{"compound": "ordered Ru2PdNiSi3.5Ge0.5", "space_group": "Cm", "method": "GAM", "remark": "doubtful: it includes the strain energy of another functional's geometry", "E_form [eV per atom]": -0.6}
{"compound": "Cu2PS4", "space_group": "I-42m", "method": "DFT-r2SCAN", "E_form [eV per atom]": -0.3}
{"compound": "ordered RhMo0.5W0.5O5", "space_group": "Pmm2", "method": "DFT (LDA)", "remark": "doubtful: it includes the strain energy of another functional's geometry", "E_form [eV per atom]": -1.8}
{"compound": "ordered Ba0.5Sr0.5", "space_group": "P-3m1", "method": "MS0", "remark": "doubtful: it includes the strain energy of another functional's geometry", "E_form [eV per atom]": 0.0}